Within r²SCAN, a Si dangling bond (backed by two Si and one O) with added O near the interface of HfO2/SiO2 on Si(001) (in the silicon, 0.6 Å away from interface 1 with SiO2, top (001) face) (remark: one site in one model; the site was built around H, so may be tight; a lower structure may be missing; not checked against measurements) is found to have a binding energy (positive if bound) relative to a free O atom (charge 0 before and after) of 5.70 eV.

an As dangling bond (backed by one Al, one Ga and one In) with added O near the interface of Al2O3 on As-terminated In0.5Ga0.5As(001) (in the In0.5Ga0.5As layer, 0.8 Å from its lower arsenic-terminated (001) boundary with Al2O3 (interface 2)) was studied in HISS (remark: one site in one model; the defect moves or rebonds away from this site; the site was built around H, so may be tight; a lower structure may be missing; the passivant also bonds to other atoms; not checked against measurements), where its binding energy (positive if bound) relative to a free O atom (charge +1 before and after) equals 6.04 eV, its binding energy (positive if bound) relative to a free O atom (Fermi level at the VBM of In0.5Ga0.5As) equals 6.04 eV and its binding energy (positive if bound) relative to a free O atom (Fermi level at mid-gap of In0.5Ga0.5As) equals 6.04 eV.

Within HSE06, a Si dangling bond (backed by three Si, a centre of the Pb family) with added O near the interface of SiO2 on a Si(001) substrate (model #3) (0.9 Å on the silicon side of interface no. 1) (remark: one site in one model; the site was built around H, so may be tight; a lower structure may be missing; the passivant also bonds to other atoms; includes a wider rearrangement of the stack; not checked against measurements) is found to have a binding energy (positive if bound) relative to a free O atom (charge +1 before and after) of 7.71 eV and a binding energy (positive if bound) relative to a free O atom (Fermi level at the VBM of Si) of 7.70 eV.